amorphous In2O3, In atom (bonded to 5 O; 2.67 Å from the defect) at interstitial H (charge -1; as a hydroxyl; nearest metals In at 2.7 Å, In at 2.7 Å, In at 2.8 Å, In at 3.0 Å and In at 3.1 Å) by LAK on r2SCAN geometries (remark: such values missed their lab check, which had only other elements; a learned potential made the glass; it may ionize in a larger cell; metals trap two of the electrons, and in HSE06 such forms are almost never as stable as charge +1) -> QCC C_Q for In-115 226 MHz
a-In–Ga–Zn–O with cation ratio In:Ga:Zn = 3:1:2, O atom (bonded to 2 In and 2 Zn; 3.89 Å from the defect) at interstitial H (charge -1; as H on metal; nearest metals Ga at 1.8 Å, In at 1.8 Å, Zn at 2.9 Å, In at 3.0 Å and In at 3.3 Å) by HSE06 on r2SCAN geometries (remark: such values missed their lab check; a learned potential made the glass; usually not the lowest form at this charge) -> ¹⁷O QCC (C_Q) 2.27 MHz